DFT results

compound; system; method; remark; result
amorphous SiO₂ surface with 1.4 free OH/nm²; etch step (*O)3Si(OH) + HF(g) + HF(g) → (*O)3SiF + HF(g) + H2O(g) (HF replacing OH, with a second HF as the proton's relay), Si site, reactant r(Si-O) = 1.62, 1.64, 1.64, 1.66 Å, rupture of the 1.62 Å bond, A_cell = 1.45 nm²; HSE06-D3(BJ)//r²SCAN+rVV10; "not checked against measurements; one patch of a glass that a learned potential made; one site of one small amorphous model; the surface is metastable, as it has a lower form"; energy of co-adsorption of both molecules prior to reaction (exothermic negative) -0.89 eV
single N-for-O substitution in a low-density model of amorphous InGaZnO₄ at 5.24 g/cm³; O site, originally CN = 4 with r(O–Ga) = 1.86, 1.90 Å and r(O–Zn) = 2.03, 2.27 Å, EC − EF = 0, w.r.t. ½N₂ and ½O₂; HISS; "a learned potential made the glass; not checked against measurements, and a related check on crystals missed; one site in one model; includes a lasting rearrangement of the glass"; defect formation energy E^f[X^q] for q = +1 6.95 eV